{"formula": "ScInS3", "sg": "Cc", "case": "S-site Cl (next to 2 In and 1 Sc), 1 of 18 replaced", "xc": "r2SCAN+D3(BJ)", "substitution energy [eV]": 0.49}
{"formula": "YPdGa2Al4", "sg": "P4/mmm", "case": "neutral Pd vacancy, 32-atom supercell, referenced to the pure elements", "xc": "WC", "remark": "doubtful: it includes the strain energy of another functional's geometry", "formation energy [eV]": 2.97}
{"formula": "WMo2O8", "case": "neutral O vacancy (2-fold site) in a sheet, 33-atom cell, from the pure elements", "xc": "AM05", "remark": "doubtful: it includes the strain energy of another functional's geometry", "formation energy [eV]": 4.87}
{"formula": "(010) IrSn4 surface", "sg": "Ccce", "case": "23.0-Å-thick slab", "xc": "DFT (r2SCAN)", "work function [eV]": 4.47}
{"formula": "Zr3PtNi2Zn3", "sg": "P31m", "xc": "hybrid DFT (HSE06)", "density of states within about 0.4 eV of the Fermi level [states/eV per atom]": 0.544}
{"formula": "La2Pt2Ge3", "sg": "P2_1/m", "case": "La-site K (9-fold site), 1 of 8 replaced", "xc": "PET-OMAD-S (machine-learned potential)", "substitution energy [eV]": 2.22}
{"formula": "MnFe3Co4Ni8", "sg": "Pmm2", "case": "Ni-site Al (site 6 of 8), 12.5% Al doping", "xc": "DFT (r2SCAN)", "remark": "doubtful: it relaxed to a cell whose proportions differ from the given one's by over 8%", "density of states within about 0.4 eV of the Fermi level [states/eV per atom]": 0.575, "spin polarisation near the Fermi level [%]": -46.64, "net spin moment of the cell [μB]": 23.44, "largest spin moment on one atom [μB]": 3.616}
{"formula": "zinc-blende InSb", "sg": "F-43m", "case": "In-site Au, 1 of 16 replaced", "xc": "DFT (PBEsol)", "computed gap between filled and empty levels [eV]": 0.000}
{"formula": "Pd6S", "sg": "P-31c", "case": "Pt substituting for Pd, 1 in 36", "xc": "DFT (PBEsol)", "substitution energy [eV]": 0.16}
{"formula": "Ba3Sr2Pt", "sg": "Immm", "xc": "SevenNet-l3i5 (machine-learned potential)", "volume [Å³/atom]": 54.6}
{"formula": "CaPb3Ag4Bi4", "sg": "Cm", "xc": "MACE-MPA-0 (machine-learned potential)", "bulk modulus [GPa]": 38}
{"formula": "(110) MgHfCuZn surface", "sg": "F-43m", "case": "9.0-Å-thick slab", "xc": "r2SCAN+SOC", "remark": "doubtful: it includes the strain energy of another functional's geometry", "surface energy [J/m2]": 1.58}
{"formula": "TiVRhGa", "sg": "F-43m", "case": "Rh-site Cu, 1 of 8 replaced", "xc": "HISS", "computed widest gap near the Fermi level [eV]": 1.129, "computed gap between filled and empty levels [eV]": 1.129, "net spin moment of the cell [μB]": 26, "largest spin moment on one atom [μB]": 2.634}
{"formula": "TiWB2", "sg": "Amm2", "case": "neutral W-on-Ti antisite, calculated in a cell of 28 atoms", "xc": "optB86b-vdW", "density of states within about 0.4 eV of the Fermi level [states/eV per atom]": 0.280}
{"formula": "HfZr2TiSi8", "sg": "Amm2", "xc": "mBEEF", "remark": "doubtful: it includes the strain energy of another functional's geometry", "formation energy [eV/atom]": -0.51}
{"formula": "CrPO5", "sg": "P4/n", "case": "free-standing 2D crystal, 1-layer-thick film", "xc": "HISS", "ionization potential [eV]": 9.90}
{"formula": "Ta2VMo3", "sg": "R-3m", "xc": "DFT (PBEsol)", "volume [Å³/atom]": 16.1}
{"formula": "Ni4AuS8", "sg": "F-43m", "case": "neutral S vacancy (3-fold site), 26-atom supercell, referenced to the pure elements", "xc": "SevenNet-0 (machine-learned potential)", "formation energy [eV]": 0.16}
{"formula": "Mg2Cd4TeSe5", "sg": "P1", "xc": "hybrid DFT (HSE06)", "volume [Å³/atom]": 29.1}
{"formula": "Y2O3", "case": "film, in (001) orientation,, thickness ~13 Å, Gd replacing the outermost Y atoms", "xc": "DFT (PBEsol)", "electron affinity [eV]": 1.88}
{"formula": "Pb2TiNbO6", "sg": "P4/mmm", "case": "Pb-site Sn, 1 of 8 replaced", "xc": "OFR2", "density of states within about 0.4 eV of the Fermi level [states/eV per atom]": 0.281}
{"formula": "SnS2", "sg": "R-3m", "case": "free-standing 2D crystal, 1-layer-thick film", "xc": "r2SCAN+D3(BJ)", "electron affinity [eV]": 5.14, "experimental value": "SnS2 (P-3m1): electron affinity = 4.16 eV (single crystal, 300 K, slight surface contamination, possible band bending, XPS and IPES)"}
{"formula": "ordered LaP0.8As0.2", "sg": "Immm", "xc": "SevenNet-l3i5 (machine-learned potential)", "volume [Å³/atom]": 28.0}
{"formula": "ordered BiSbS0.5Te2.5", "sg": "P2/m", "case": "free-standing 2D crystal, 2L", "xc": "GW (G0W0@r2SCAN)", "computed band gap [eV]": 0.85}